Calculated properties

1. hexagonal ordered LiSrAs0.5P0.5 [No. 187]: DFT (r2SCAN) calculated smallest direct gap 1.80 eV
2. orthorhombic H2NaNpO4 [No. 19]: hybrid DFT (HSE06) calculated smallest direct gap 3.97 eV
3. Ca3N2 [Ia-3]: hybrid DFT (HSE06) calculated smallest direct gap 2.09 eV, calculated band gap including spin-orbit coupling 2.05 eV; vs experimental value: band gap = 1.55 eV (α, anti-bixbyite)
4. monoclinic Br2Co5O12Te4 [No. 15]: hybrid DFT (HSE06) calculated smallest direct gap 3.94 eV, calculated band gap including spin-orbit coupling 3.92 eV
5. monoclinic Bi2IrMgO6 [No. 14]: hybrid DFT (HSE06) calculated smallest direct gap 1.08 eV
6. trigonal Cu2Mn2P4Sr3 [No. 164]: hybrid DFT (HSE06) calculated smallest direct gap 1.51 eV
7. monoclinic B3Ca4EuO10 [No. 8]: hybrid DFT (HSE06) calculated smallest direct gap 3.57 eV
8. ilmenite-type GeO3Zn: hybrid DFT (HSE06) calculated smallest direct gap 4.61 eV, calculated band gap including spin-orbit coupling 4.42 eV